DFT results

Cu2CmBS4 in P3_121 by HSE => calculated least direct gap 2.19 eV
rhombohedral perovskite HgTiO3 in R-3c by HSE => calculated least direct gap 2.79 eV, calculated band gap with spin-orbit coupling 2.73 eV
Hg3Ta4O12 in R3 by r²SCAN => calculated least direct gap 2.42 eV
B3O2F5 in P21/c by HSE => calculated least direct gap 10.72 eV
BaCa(O2)2 in P-1 by PBE0 => calculated least direct gap 5.41 eV, density 4.42 g/cm³, energy above competing phases 68 meV/atom
RbSbTeO6 in Imma by HSE => calculated least direct gap 3.16 eV
Li2Ga2Nb2O9 in P-3c1 by HSE => calculated least direct gap 4.63 eV, calculated band gap with spin-orbit coupling 4.48 eV, density 5.07 g/cm³, energy above competing phases 80 meV/atom
Sc2Si4O11 in C222_1 by HSE => calculated least direct gap 6.80 eV
MoTeSe in Pm by r2SCAN+rVV10 => calculated least direct gap 1.29 eV
Rb2YReN4 in Pc by r²SCAN => calculated least direct gap 2.65 eV
Sr2ScGaO5 in Ima2 by HSE => calculated least direct gap 4.50 eV, calculated band gap with spin-orbit coupling 4.50 eV
VSi2O2N3 in Cmcm by r²SCAN => calculated least direct gap 0.82 eV
HfTiO4 in Pbcn by HSE => calculated least direct gap 4.02 eV, calculated band gap with spin-orbit coupling 4.01 eV; vs measured: HfTiO4 (orthorhombic, Pbcn): optical gap = 3.42 eV (film, as deposited, indirect allowed transition, XPS Hf:Ti 0.48:0.52, optical absorption)
CdIn2SnP4 in I-4 by HSE => calculated least direct gap 1.18 eV
Sr2ScVO6 in Fm-3m by HSE => calculated least direct gap 2.76 eV, calculated band gap with spin-orbit coupling 2.67 eV
BaTb2PdO5 in Pnma by HSE (remark: 4f levels left out) => calculated least direct gap 3.46 eV